Computed values

At the r2SCAN meta-GGA level, Sr7CaPt2O12 (R32, rhombohedral) shows a main Raman peak position of 545 cm^-1, a percent area of the most intense Raman band of 31, an absolute Raman scattering efficiency of the strongest line of 260 ×10⁻⁹ per cm per sr, a Raman scattering efficiency dS/dΩ summed over all modes of 850 ×10⁻⁹ per cm per sr and a ⟨ε_∞⟩ of 4.23.
According to r2SCAN meta-GGA, Cu2ZnSiSeS3 (Cm, monoclinic) has a main Raman peak position of 339 cm^-1, a percent area of the most intense Raman band of 33, an absolute Raman scattering efficiency of the strongest line of 1900 ×10⁻⁹ per cm per sr, a Raman scattering efficiency dS/dΩ summed over all modes of 5600 ×10⁻⁹ per cm per sr and a ⟨ε_∞⟩ of 7.10.
According to r2SCAN meta-GGA, half-Heusler HfPtSn has a main Raman peak position of 153 cm^-1, a percent area of the most intense Raman band of 94, an absolute Raman scattering efficiency of the strongest line of 5500 ×10⁻⁹ per cm per sr, a Raman scattering efficiency dS/dΩ summed over all modes of 5800 ×10⁻⁹ per cm per sr and a ⟨ε_∞⟩ of 14.71.
According to r2SCAN meta-GGA, 21H-silicon carbide has a main Raman peak position of 791 cm^-1, a percent area of the most intense Raman band of 31, an absolute Raman scattering efficiency of the strongest line of 46 ×10⁻⁹ per cm per sr, a Raman scattering efficiency dS/dΩ summed over all modes of 150 ×10⁻⁹ per cm per sr and a ⟨ε_∞⟩ of 6.60. Measurements on SiC (3C, F-43m) find an electronic permittivity of 6.52 (300 K).